Simulation summary

hexagonal CaIrO₃ [P6₃22], P = 6 GPa
functional: mBEEF
density of electronic states g(E) within roughly 0.2 eV on either side of the Fermi level: 0.530 states/eV per atom

rhombohedral MgLa₂CrO₆ [R3̄], (0001)-plane biaxial strain: +1.6%, cell clamped out of plane
functional: DFT-PBEsol
density of electronic states g(E) within roughly 0.2 eV on either side of the Fermi level: 0.539 states/eV per atom
spin polarization near E_F: 100 %
highest spin moment of any atom: 1.884 μB
strain energy per atom: 6.729 meV per atom
mean in-plane normal stress in the tension-positive convention: 5.984 GPa